Computed values

1. Pd$_3$RhSc$_4$ (P4/mmm): r²SCAN+SOC (remark: doubtful: it includes the strain energy of another functional's geometry) enthalpy of formation -0.97 eV/atom
2. Pd$_5$ZrSc$_4$ (P4/mmm): PBEsol N(E) within ~0.4 eV of E$_F$ 0.782 states/eV per atom
3. Ga$_2$YLa (P4/mmm): HSE06 (remark: doubtful: it includes the strain energy of another functional's geometry) enthalpy of formation -0.66 eV/atom
4. Sn$_2$Ge$_2$Si$_3$ (P1), arsenic substituting for silicon (AsSi) (site 5 of 6), 1 in every 12 substituted: HSE06 calculated largest energy gap near the Fermi level 0.452 eV, calculated HOMO-LUMO gap 0.000 eV
5. CaAu4Cd2 (I4/mmm), (100) surface, 10.6 Å film: HSE06 (remark: doubtful) N(E) within ~0.2 eV of E$_F$ 0.333 states/eV per atom
6. ordered In$_{0.4}$Ga$_{0.6}$N (Cm), neutral indium-on-gallium antisite defect (InGa) (site 3 of 3), supercell of 30 atoms: PBEsol (remark: doubtful: it relaxed to a cell whose proportions differ from the given one's by over 8%) calculated HOMO-LUMO gap 0.161 eV
7. GaRuZrSc (P4mm), neutral zirconium-on-gallium antisite defect (ZrGa), supercell of 32 atoms: r2SCAN N(E) within ~0.4 eV of E$_F$ 0.510 states/eV per atom
8. Mo2C (R-3m), (11-20) surface, 10.4 Å film: PBEsol surface energy σ 3.60 J/m²
9. Sb$_3$AsSe$_6$ (P2$_1$/m), two-dimensional (2D) nanosheet, 1-layer-thick film: rVV10 reciprocal of the direction-averaged inverse hole effective mass 1.374 m_0
10. Ga$_2$AlFe$_9$ (P$\bar{3}$m1): r²SCAN+rVV10 N(E) within ~0.4 eV of E$_F$ 0.441 states/eV per atom, spin polarisation in the vicinity of the Fermi level -46.14 %, maximum local spin moment 2.572 μ_B, alloy formation enthalpy from the Pm$\bar{3}$m parent compounds Fe$_3$Ga and Fe$_3$Al 1.477 meV per atom
11. Ta5Mo4Ni (P4/mmm), (110) surface, 4.5 Å film: HSE06 N(E) within ~0.2 eV of E$_F$ 0.714 states/eV per atom
12. Nb2Mo2O9N (Imma), far pair: SCAN N(E) within ~0.4 eV of E$_F$ 0.171 states/eV per atom